Simulation summary

When the decomposition of the ZnF adsorbate to Zn and F adatoms on ruthenium (0001) is calculated with r²SCAN+rVV10//rev-vdW-DF2 (remark: this method puts whole depositions too far uphill), the reaction energy with each species adsorbed separately is 0.11 eV.
We ran RPBE//rev-vdW-DF2 on the H-transfer step from adsorbed CH2C(O)CC(CH)O to the Mo(110) surface, CH2C(O)CC(CH)O* → CH2C(O)CC(C)O* + H* (remark: not checked against measurements) and found that its reaction energy with each species adsorbed separately is -0.34 eV.